Calculated properties

At the DFT (r2SCAN) level, B at the Σ5 (210)[001] symmetric tilt grain boundary in bcc W (most stable site, one solute atom per 0.90 nm²) shows a shortest B-W distance from the solute of 2.31 Å, a Bader charge of the B solute of -1.16 e and a Voronoi volume of the B solute of 10.6 Å³. At the DFT (r2SCAN) level, interstitial B at the (112)[1-10] symmetric tilt grain boundary in C11b WSi2 (lowest-energy site, one solute atom per 0.82 nm²) shows a shortest B-W distance from the solute of 2.17 Å, a shortest B-Si distance from the solute of 2.26 Å and a Voronoi volume of the B solute of 11.3 Å³.